LaNi2In (Pmma), r2SCAN structure, axes b < a < c | r2SCAN + spin-orbit coupling | ballistic conductance per area (across the (001) plane) 0.363 ×10¹⁵ S/m² | ballistic conductance per area (across the (100) plane) 0.437 ×10¹⁵ S/m² | ballistic conductance per area (across the (010) plane) 0.438 ×10¹⁵ S/m² | ballistic conductance per area (across the (110) plane) 0.442 ×10¹⁵ S/m² | ballistic conductance per area (across the (101) plane) 0.398 ×10¹⁵ S/m² | ballistic conductance per area (across the (011) plane) 0.444 ×10¹⁵ S/m²
Li2CdPb (F-43m), r2SCAN structure | DFT (PBEsol) (remark: the lattice has imaginary phonons at 295 K in one or more functionals) | ballistic conductance per area (across the (001) plane) 0.224 ×10¹⁵ S/m² | ballistic conductance per area (across the (110) plane) 0.213 ×10¹⁵ S/m² | ballistic conductance per area (across the (111) plane) 0.213 ×10¹⁵ S/m²
rhodium | LAK (remark: not checked against measurements) | ballistic conductance per area (across the (001) plane) 2.40 ×10¹⁵ S/m² | ballistic conductance per area (across the (110) plane) 2.34 ×10¹⁵ S/m² | ballistic conductance per area (across the (111) plane) 2.23 ×10¹⁵ S/m² | ballistic conductance per area (mean over all planes) 2.34 ×10¹⁵ S/m²
LaSn2 (Cmmm), r2SCAN structure, axes a < c < b | DFT (PBEsol) | ballistic conductance per area (across the (001) plane) 0.410 ×10¹⁵ S/m² | ballistic conductance per area (across the (100) plane) 0.476 ×10¹⁵ S/m² | ballistic conductance per area (across the (010) plane) 0.297 ×10¹⁵ S/m² | ballistic conductance per area (across the (110) plane) 0.466 ×10¹⁵ S/m² | ballistic conductance per area (across the (101) plane) 0.436 ×10¹⁵ S/m² | ballistic conductance per area (across the (011) plane) 0.405 ×10¹⁵ S/m²
Ca5Ir (Pnma), r2SCAN structure, axes c < a < b | r2SCAN + spin-orbit coupling | ballistic conductance per area (across the (111) plane) 0.234 ×10¹⁵ S/m²
B19 WIr (Pmma), r2SCAN structure, axes b < a < c | hybrid DFT (HSE06) | ballistic conductance per area (across the (111) plane) 1.01 ×10¹⁵ S/m²
CaRu2As2 (I4/mmm), r2SCAN structure | DFT (PBEsol) | ballistic conductance per area (across the (001) plane) 0.451 ×10¹⁵ S/m² | ballistic conductance per area (across the (100) plane) 0.325 ×10¹⁵ S/m² | ballistic conductance per area (across the (110) plane) 0.314 ×10¹⁵ S/m² | ballistic conductance per area (across the (101) plane) 0.341 ×10¹⁵ S/m² | ballistic conductance per area (across the (111) plane) 0.325 ×10¹⁵ S/m²
cesium-I, r2SCAN structure | DFT (PBEsol) | ballistic conductance per area (across the (001) plane) 0.241 ×10¹⁵ S/m² | ballistic conductance per area (across the (110) plane) 0.235 ×10¹⁵ S/m² | ballistic conductance per area (across the (111) plane) 0.246 ×10¹⁵ S/m²
B19 AuCd (Pmma) | LAK (remark: not checked against measurements) | ballistic conductance per area (across the (001) plane) 0.781 ×10¹⁵ S/m² | ballistic conductance per area (across the (100) plane) 0.817 ×10¹⁵ S/m² | ballistic conductance per area (across the (010) plane) 0.807 ×10¹⁵ S/m² | ballistic conductance per area (across the (110) plane) 0.810 ×10¹⁵ S/m² | ballistic conductance per area (across the (101) plane) 0.813 ×10¹⁵ S/m² | ballistic conductance per area (across the (011) plane) 0.792 ×10¹⁵ S/m²
δ-Pd2Al3 (P-3m1), r2SCAN structure | r2SCAN + spin-orbit coupling | ballistic conductance per area (across the (0001) plane) 0.423 ×10¹⁵ S/m² | ballistic conductance per area (across the (10-10) plane) 0.547 ×10¹⁵ S/m² | ballistic conductance per area (across the (11-20) plane) 0.540 ×10¹⁵ S/m² | ballistic conductance per area (across the (10-11) plane) 0.517 ×10¹⁵ S/m²
TiAs2-type hafnium diantimonide, r2SCAN structure, axes c < a < b | DFT (r2SCAN) | ballistic conductance per area (across the (111) plane) 0.0908 ×10¹⁵ S/m²
LaRh3Si2 (Imma), r2SCAN structure, axes c < a < b | LAK | ballistic conductance per area (across the (001) plane) 0.133 ×10¹⁵ S/m² | ballistic conductance per area (across the (100) plane) 0.223 ×10¹⁵ S/m² | ballistic conductance per area (across the (010) plane) 0.164 ×10¹⁵ S/m² | ballistic conductance per area (across the (110) plane) 0.215 ×10¹⁵ S/m² | ballistic conductance per area (across the (101) plane) 0.186 ×10¹⁵ S/m² | ballistic conductance per area (across the (011) plane) 0.145 ×10¹⁵ S/m²
SrPt3Al2 (P6/mmm), r2SCAN structure | LAK | ballistic conductance per area (across the (0001) plane) 0.767 ×10¹⁵ S/m² | ballistic conductance per area (across the (10-10) plane) 0.267 ×10¹⁵ S/m² | ballistic conductance per area (across the (11-20) plane) 0.281 ×10¹⁵ S/m² | ballistic conductance per area (across the (10-11) plane) 0.650 ×10¹⁵ S/m²
Lu3Cu4Ge4 (Immm), r2SCAN structure, axes a < b < c | hybrid DFT (HSE06) | ballistic conductance per area (across the (001) plane) 0.190 ×10¹⁵ S/m² | ballistic conductance per area (across the (100) plane) 0.294 ×10¹⁵ S/m² | ballistic conductance per area (across the (010) plane) 0.222 ×10¹⁵ S/m² | ballistic conductance per area (across the (110) plane) 0.291 ×10¹⁵ S/m² | ballistic conductance per area (across the (101) plane) 0.291 ×10¹⁵ S/m² | ballistic conductance per area (across the (011) plane) 0.228 ×10¹⁵ S/m²
Chevrel-phase TlMo6Se8, r2SCAN structure | r2SCAN + spin-orbit coupling | ballistic conductance per area (across the (0001) plane) 0.162 ×10¹⁵ S/m² | ballistic conductance per area (across the (10-10) plane) 0.144 ×10¹⁵ S/m² | ballistic conductance per area (across the (11-20) plane) 0.144 ×10¹⁵ S/m² | ballistic conductance per area (across the (10-11) plane) 0.145 ×10¹⁵ S/m²
CaPt5 (P6/mmm) | DFT (r2SCAN) (remark: not checked against measurements) | ballistic conductance per area (across the (0001) plane) 0.721 ×10¹⁵ S/m² | ballistic conductance per area (across the (10-10) plane) 0.514 ×10¹⁵ S/m² | ballistic conductance per area (across the (11-20) plane) 0.525 ×10¹⁵ S/m² | ballistic conductance per area (across the (10-11) plane) 0.706 ×10¹⁵ S/m² | ballistic conductance per area (mean over all planes) 0.641 ×10¹⁵ S/m²
L12 PdCu3, r2SCAN structure | r2SCAN + spin-orbit coupling | ballistic conductance per area (across the (001) plane) 0.863 ×10¹⁵ S/m² | ballistic conductance per area (across the (110) plane) 0.933 ×10¹⁵ S/m² | ballistic conductance per area (across the (111) plane) 0.911 ×10¹⁵ S/m²
Ni3Sn-type lanthanum trialuminide (P63/mmc), r2SCAN structure | DFT (PBEsol) | ballistic conductance per area (across the (0001) plane) 0.467 ×10¹⁵ S/m² | ballistic conductance per area (across the (10-10) plane) 0.223 ×10¹⁵ S/m² | ballistic conductance per area (across the (11-20) plane) 0.226 ×10¹⁵ S/m² | ballistic conductance per area (across the (10-11) plane) 0.394 ×10¹⁵ S/m²
YPd (Cmcm) | RPBE (remark: not checked against measurements) | ballistic conductance per area (across the (001) plane) 0.722 ×10¹⁵ S/m² | ballistic conductance per area (across the (100) plane) 0.532 ×10¹⁵ S/m² | ballistic conductance per area (across the (010) plane) 0.402 ×10¹⁵ S/m² | ballistic conductance per area (across the (110) plane) 0.539 ×10¹⁵ S/m² | ballistic conductance per area (across the (101) plane) 0.662 ×10¹⁵ S/m² | ballistic conductance per area (across the (011) plane) 0.680 ×10¹⁵ S/m²
Lu3Ru (Pnma), r2SCAN structure, axes c < a < b | LAK | ballistic conductance per area (across the (111) plane) 0.183 ×10¹⁵ S/m²
Li7Pb2 (P-3m1), r2SCAN structure | LAK | ballistic conductance per area (across the (0001) plane) 0.234 ×10¹⁵ S/m² | ballistic conductance per area (across the (10-10) plane) 0.351 ×10¹⁵ S/m² | ballistic conductance per area (across the (11-20) plane) 0.346 ×10¹⁵ S/m² | ballistic conductance per area (across the (10-11) plane) 0.332 ×10¹⁵ S/m²
Lu3SnC (Pm-3m), r2SCAN structure | LAK | ballistic conductance per area (across the (001) plane) 0.379 ×10¹⁵ S/m² | ballistic conductance per area (across the (110) plane) 0.338 ×10¹⁵ S/m² | ballistic conductance per area (across the (111) plane) 0.335 ×10¹⁵ S/m²
rock-salt LaTe (Fm-3m), r2SCAN structure | hybrid DFT (HSE06) (remark: without dispersion, so weakly bound layers or chains may lie too far apart) | ballistic conductance per area (across the (001) plane) 0.505 ×10¹⁵ S/m² | ballistic conductance per area (across the (110) plane) 0.549 ×10¹⁵ S/m² | ballistic conductance per area (across the (111) plane) 0.565 ×10¹⁵ S/m²
V3CP (Cmcm), r2SCAN structure, axes a < c < b | DFT (PBEsol) | ballistic conductance per area (across the (001) plane) 0.765 ×10¹⁵ S/m² | ballistic conductance per area (across the (100) plane) 0.698 ×10¹⁵ S/m² | ballistic conductance per area (across the (010) plane) 0.469 ×10¹⁵ S/m² | ballistic conductance per area (across the (110) plane) 0.676 ×10¹⁵ S/m² | ballistic conductance per area (across the (101) plane) 0.730 ×10¹⁵ S/m² | ballistic conductance per area (across the (011) plane) 0.684 ×10¹⁵ S/m²